Simulation summary

Au4KLaO8 (space group #82), (001) in-plane biaxial strain of +2% by HSE06@PBE => computed smallest direct gap 3.328 eV
Sr2TiRuO6 (space group P4/mmm), +1.2% biaxial strain in the (100) plane by PBEsol (remark: doubtful) => volume 12.0 Å³/atom
CoNiO2 (space group #166), constrained to the PtCoO2 lattice by PBEsol => mean Fermi velocity 1.525 10⁵ m/s
GaInSc2Se6 (space group #146) by PBEsol => computed band gap 1.04 eV
HfS4Sn (space group #74), -2.25% biaxial strain parallel to (010), zero out-of-plane strain by PBE => energy relative to the unstrained cell 7.905 meV/atom, mean in-plane stress, positive in tension -2.389 GPa
S5Ta2 (space group #59) by PBEsol (remark: doubtful) => static permittivity 15.2
ZnGeN2 (space group Ima2), at 10 GPa by r2SCAN => density of states within about 0.2 eV of the Fermi level 0.068 states/eV per atom
MnP-type IrSi (space group #62), constrained to the PtSi lattice by PBEsol => mean distance to the nearest neighbour 2.412 Å, mean distance from the Ir site to its 10 nearest neighbours 2.676 Å
Hf2SSe3, isolated sheet by PBE (remark: doubtful: it includes the strain energy of another functional's geometry) => energy of formation -1.40 eV/atom
S3SeSnW (space group #156), (0001) in-plane biaxial strain of +2% by PBE+D3(BJ) (remark: doubtful) => energy relative to the unstrained cell 7.287 meV/atom
SiYb (space group #63), +1.6% axial strain along [100] at fixed cross-section by r²SCAN+D3(BJ) => density of states within about 0.2 eV of the Fermi level 0.310 states/eV per atom, energy relative to the unstrained cell 1.977 meV/atom, uniaxial stress, positive in tension 1.736 GPa
marcasite FeTe2, -3% axial strain along [010] at fixed cross-section by PBE => energy relative to the unstrained cell 14.37 meV/atom, uniaxial stress, positive in tension -7.458 GPa
Mo3Ni (space group #221) by PBEsol => volume 14.1 Å³/atom
TaSiC2 (space group P3m1), at 3 GPa by PBEsol => density of states within about 0.4 eV of the Fermi level 0.304 states/eV per atom
CuO3Sn (space group #148) by LDA => density of states within about 0.2 eV of the Fermi level 0.535 states/eV per atom, spin polarisation near the Fermi level -95.46 %, largest spin moment on one atom 0.605 μB
SnWO5 (space group Pm), +1.5% biaxial strain in the (001) plane by PBEsol => computed smallest direct gap 0.806 eV
Mg2PdZn (space group P4/mmm), -3% uniaxial strain along [110] by PET-OMat-S (machine-learned potential) (remark: without LO-TO splitting) => top optical phonon 260 cm-1
ClGdO3Se (space group #62) by PBE+U => computed gap between filled and empty bands at the mesh's k-points, which can be wider than the band gap (0 if under 0.1 eV) 4.40 eV
hcp Ir by LDA (remark: doubtful) => mean Fermi velocity 5.546 10⁵ m/s
GeSi2Sn (space group #25), (001) in-plane biaxial strain of -0.8% by PBE => energy relative to the unstrained cell 1.284 meV/atom, mean in-plane stress, positive in tension -0.975 GPa
MoTi (space group #65), under an applied pressure of 16 GPa by PBE => density of states at the Fermi level 1.066 states/eV per atom, mean Fermi velocity 4.907 10⁵ m/s
GeO4Si (space group #5), (001) in-plane biaxial strain of -3% by rigid-ion Morse (force field) => energy relative to the unstrained cell 7.919 meV/atom, mean in-plane stress, positive in tension -1.947 GPa
VO2 (space group Pnnm), on the lattice of MnO2 by PBE => density of states within about 0.2 eV of the Fermi level 0.871 states/eV per atom, largest spin moment on one atom 0.316 μB
CoK3NiO4 (space group #63) by PBE+U => net moment 0.22 μB/atom
HfVSi8C10 (space group Cm) by PET-OMat-S (machine-learned potential) (remark: without LO-TO splitting) => top optical phonon 837 cm-1
AgTi2 (space group #139), -1.5% [110] uniaxial strain by LDA => density of states within about 0.2 eV of the Fermi level 0.776 states/eV per atom, mean Fermi velocity 3.197 10⁵ m/s, energy relative to the unstrained cell 0.890 meV/atom, uniaxial stress, positive in tension -0.937 GPa
Al4GeS10Si (space group #31), (001) in-plane biaxial strain of +0.8% by PBE => computed band gap 1.86 eV
FeMnP2 (space group #31) by PET-OMat-S (machine-learned potential) => bulk modulus 179 GPa
O6PbSnTi2 (space group #123) by PBEsol (remark: doubtful) => mean electron mass 0.65 m_e
Ni2PtRuSi4 (space group #6) by PET-OMat-S (machine-learned potential) => lowest optical phonon at the zone centre (negative if imaginary) 108.3 cm⁻¹
AgHg (space group #221) by PBEsol => computed band gap 0.00 eV
CoNb4Si (space group #124) by LDA => density of states within about 0.4 eV of the Fermi level 0.942 states/eV per atom